First-principles data

We ran r²SCAN on an O atom (bonded to 1 In, 1 Ga and 1 Zn; 2.68 Å from the defect) at an O vacancy (charge +2; the missing O was bonded to 1 In and 2 Ga; nearest metals In at 2.0 Å, Ga at 2.7 Å, Ga at 3.0 Å, Ga at 3.2 Å and Ga at 3.7 Å) in low-density amorphous structure of InGaZnO₄ at 4.75 grams per cubic centimetre (remark: such values missed their lab check; a learned potential made the glass; includes a lasting rearrangement of the glass) and found that its ¹⁷O C_Q is 3.71 MHz and its asymmetry parameter of the nuclear quadrupole interaction is 0.57.